single Ti adatom at a type-A step edge (square microfacet) of Os(0001); transition-state theory on RPBE with r2SCAN+rVV10's prefactor (remark: the same calculation in r2SCAN+rVV10 missed its lab check on barriers); rate per path of hopping along the step's foot (25 °C) 0.27 s⁻¹; rate per path of hopping along the step's foot (100 °C) 130 s⁻¹; rate per path of hopping along the step's foot (250 °C) 140000 s⁻¹; rate per path of hopping along the step's foot (400 °C) 6.8e+06 s⁻¹
rutile (titanium dioxide), Co-for-Ti substitution (CoTi); r2SCAN with HSE06 band edges (remark: not converged with the cell's size; less sure for a partly filled d or f shell; the host's gap is unsure; this method missed its lab check); transition level above valence band (-2/-3) 3.04 eV; transition level below conduction band (-2/-3) 0.34 eV
a-InGaZnO (In:Ga:Zn = 2:3:1), O atom (bonded to 2 In, 1 Ga and 1 Zn at 1.88 to 2.23 Å), defect-free, quenched sample 5; HSE06 on r2SCAN geometries (remark: such values missed their lab check; a learned potential made the glass); quadrupole coupling C_Q of ¹⁷O 4.71 MHz
θ-alumina, interstitial Pd (Pd_i), in the lowest form on its migration path; r²SCAN (remark: not checked against measurements); relaxation volume (charge 0) 17.7 Å³
α-AlF3(01-12) (CN = 5 site), ligand transfer F* + AlCl(CH3)2 → Cl* + AlF(CH3)2, which hands Cl to a top Al atom (originally bonded to 5 F; already with 2 Cl in place of as many F), 1.92 nm² cell; HSE06-D3(BJ)//r2SCAN+rVV10 (remark: not checked against measurements; other bonds change too); reaction energy (from the separated reactants to the adsorbed products, before desorption) -0.77 eV
clean RuAl(110) slab, C atom (bonded to 2 C, and to Ru of the surface) of intact adsorbed dicobalt hexacarbonyl tert-butylacetylene, coverage 1.00 per nm²; PBEsol ΔSCF on r2SCAN+rVV10 geometries (remark: not checked against measurements; partly dissociated, with a bond stretched by over 18%; at best metastable, as a reacted form is lower); core-level C 1s binding-energy shift (relative to C bonded to 2 C and 2 Co in gaseous CCTBA, after adding the adsorbate-free surface's work function) -1.81 eV
a-InGaZnO (In:Ga:Zn = 10:1:1), Zn atom (bonded to 4 O; 2.15 Å from the defect) at an O vacancy holding two H (charge 0; as two H on metals; the missing O was bonded to 2 Ga and 1 Zn; nearest metals Ga at 1.6 Å, Ga at 2.1 Å, Zn at 2.1 Å, Ga at 3.2 Å and In at 3.5 Å); LAK on r2SCAN geometries (remark: such values missed their lab check; a learned potential made the glass; includes a lasting rearrangement of the glass); quadrupole coupling C_Q of ⁶⁷Zn 23.7 MHz
V_Ga near the interface of Al2O3 on Ga-terminated GaAs(001), 0.1 Å into the GaAs from interface 1, the upper cation-terminated (001) face of GaAs against Al2O3, at a site bonded to 2 As + 3 O; HSE06 (remark: one site in one model; this method missed its lab check); isotropic As-75 hyperfine coupling of the atom with the most spin (charge state -2) 566.0 MHz